ordered TaNbVAs₀.₅P₂.₅ [#8] was studied in r2SCAN, where its Nb–neighbour distance averaged over the 6 closest atoms equals 2.537 Å and its V–neighbour distance averaged over the 6 closest atoms equals 2.459 Å.
Within r2SCAN, Ta₂Nb₃VAsP₅ [#8] is found to have a Nb–neighbour distance averaged over the 6 closest atoms of 2.551 Å and a V–neighbour distance averaged over the 6 closest atoms of 2.469 Å.
Ta₂NbV₃AsP₅ [#8] was studied in r2SCAN, where its Nb–neighbour distance averaged over the 6 closest atoms equals 2.537 Å and its V–neighbour distance averaged over the 6 closest atoms equals 2.440 Å.